Simulation summary

When orthorhombic FeMnSe3 (iron manganese selenide) in Cmc21 is calculated with SevenNet-l3i5 (machine-learned potential) (remark: without LO-TO splitting), the highest zone-center phonon is 324 cm-1.
When hexagonal V-Ni compound V5Ni in P63/mmc is calculated with MACE-MPA-0 (machine-learned potential) (remark: without LO-TO splitting), the highest zone-center phonon is 261 cm-1.
We ran SevenNet-0 (machine-learned potential) on tetragonal Ti-V-Pd compound Ti2VPd12 in I4/m (remark: without LO-TO splitting) and found that its highest zone-center phonon is 187 cm-1.
We ran PBEsol on Zr3MoCN3 in P4/mmm (remark: without LO-TO splitting) and found that its highest zone-center phonon is 577 cm-1.
We ran MACE-MPA-0 (machine-learned potential) on orthorhombic Pd3B2 (palladium boride) in Imma (remark: without LO-TO splitting) and found that its highest zone-center phonon is 560 cm-1.
We ran EAM (force field) on PtNi15 in P-6m2 (remark: without LO-TO splitting) and found that its highest zone-center phonon is 312 cm-1.
We ran PET-OMat-S (machine-learned potential) on tetragonal PbS2 (lead sulfide) in P4/nmm (remark: without LO-TO splitting) and found that its highest zone-center phonon is 186 cm-1.
When cubic Y-Tl compound Y3Tl in Pm-3m is calculated with PBEsol (remark: without LO-TO splitting), the highest zone-center phonon is 173 cm-1.
When triclinic C18H8B2N4O4 in P-1 (under an applied pressure of 3 GPa) is calculated with CHGNet 0.3.0+D3(BJ) (machine-learned potential) (remark: doubtful: the cell isn't fully relaxed; without LO-TO splitting), the highest zone-center phonon is 3240 cm-1.
When cubic NaAg3VTe4 (sodium silver vanadium telluride) in P-43m is calculated with SevenNet-l3i5 (machine-learned potential) (remark: without LO-TO splitting), the highest zone-center phonon is 227 cm-1.
We ran PBEsol on hexagonal TiS (titanium sulfide) in P63/mmc (remark: without LO-TO splitting) and found that its highest zone-center phonon is 362 cm-1.
When tetragonal Ni-Ag compound Ni5Ag4 in I4/m is calculated with EAM (force field) (remark: without LO-TO splitting), the highest zone-center phonon is 230 cm-1.